PET-OMat-S (machine-learned potential) gives tungsten titanium oxide (WTiO<sub>4</sub>) [Cmmm] (+1% equibiaxial strain in (010)) (remark: doubtful: it relaxed to a cell whose proportions differ from the given one's by over 8%) an energy relative to the unstrained cell of 3.455 meV/atom and a mean in-plane stress, positive in tension of 4.595 GPa.

r2SCAN predicts that Cd3ZnSe4 [P21] has an energy of formation of -0.8 eV/atom.

r²SCAN+D3(BJ) predicts that Mo2 S1 Se2 Te1 [Cm] (+1.2% uniaxial strain parallel to [001]) has a theoretical smallest direct gap of 0.730 eV.

SevenNet-l3i5 (machine-learned potential) predicts that barium hafnium aluminum phosphide (Ba<sub>3</sub>Hf<sub>3</sub>Al<sub>2</sub>P<sub>2</sub>) [P-4m2] (remark: doubtful: it relaxed to a cell whose proportions differ from the given one's by over 8%) has a volume of 37 Å³/atom.

MACE-MPA-0+D3(BJ) (machine-learned potential) predicts that calcium bismuth tin oxide (CaBi<sub>2</sub>SnO<sub>6</sub>) [R-3] (-0.75% equibiaxial strain in (0001)) has a volume of 15 Å³/atom.

PBEsol gives an isolated sheet of S3 Sb2 an ionization energy of 5.8 eV.

PBE+D3(BJ) gives Cd1 Ge1 In2 O6 [P-6m2] (fixed CdIn<sub>2</sub>SiO<sub>6</sub> cell) a theoretical band gap of 0.0 eV.

PBEsol gives HfTiC2O8 [I-4m2] (at 1.5 GPa) a volume of 9 Å³/atom.

PBE gives barium titanium tin oxide (Ba<sub>2</sub>TiSnO<sub>6</sub>) [Fm-3m] a bulk modulus of 148 GPa.

SevenNet-l3i5+D3(BJ) (machine-learned potential) predicts that copper aluminum gallium oxide (Cu<sub>2</sub>AlGaO<sub>4</sub>) [P-3m1] has an energy of formation of -1.7 eV/atom.

PET-OMat-S (machine-learned potential) predicts that barium bismuth antimonide (Ba<sub>4</sub>BiSb) [I4mm] (under biaxial strain of -3% in the (001) plane, other dimensions fixed) has an energy relative to the unstrained cell of 12.37 meV/atom and a mean in-plane stress, positive in tension of -1.560 GPa.

PBEsol predicts that an isolated sheet of tantalum sulfide (TaS<sub>2</sub>) (biaxial strain ε<sub>∥</sub> = +3%) has a theoretical band gap of 0.0 eV.

PBEsol gives tetragonal perovskite SrRuO<sub>3</sub> [I4/mcm] (-1.6% equibiaxial strain in (001)) a strain normal to the (001) plane of 1.411 %.

r²SCAN+D3(BJ) predicts that GeC [P63/mmc] (at 1 GPa) has a change in volume of -3.111 %.

LDA predicts that tetragonal FeTe has a net moment of 1.0 μB/atom.

In the lab, unstrained AlSb (F-43m) shows a band gap of 1.6 eV (300 K). HSE06@PBE predicts that AlSb [F-43m] (+3% biaxial strain in the (110) plane, other dimensions held) has a theoretical band gap of 1.3 eV.

rSCAN predicts that Al3 As1 S3 [R3m] (remark: doubtful: it includes the strain energy of another functional's geometry) has an energy of formation of -0.1 eV/atom.

MACE-MPA-0 (machine-learned potential) gives magnesium gallium arsenide (MgGa<sub>2</sub>As<sub>2</sub>) [R-3m] a volume of 22 Å³/atom.

PBE gives titanium platinum sulfide (TiPtS<sub>4</sub>) [P2/m] (fixed ZrPtS<sub>4</sub> cell) a theoretical band gap of 0.3 eV.

PBEsol predicts that gallium indium phosphide (Ga<sub>2</sub>InP<sub>3</sub>) [P3m1] has a lowest optical phonon at the zone centre (negative if imaginary) of 56.33 cm⁻¹.

PBEsol predicts that bismuth iron aluminum oxide (Bi<sub>2</sub>FeAlO<sub>6</sub>) [R3] ([1-100]–[0001] shear strain: +6.75%) has a mean distance to the nearest neighbour of 1.975 Å, a shortest distance from Fe to its first shell of neighbours of 1.927 Å and a longest distance from Fe to its first shell of neighbours of 2.297 Å.

PBEsol predicts that lead aluminum tin oxide (PbAl<sub>2</sub>SnO<sub>6</sub>) [R32] (remark: doubtful: it includes the strain energy of another functional's geometry) has an energy of formation of -2.1 eV/atom.

LDA gives WTa3STe7 [Pm] (remark: doubtful: it includes the strain energy of another functional's geometry) an energy of formation of -0.3 eV/atom.

r2SCAN predicts that the Au-Ag-Cu-In compound AuAg<sub>2</sub>CuIn [R3m] (external pressure of 2 GPa) has a change in volume of -1.886 %.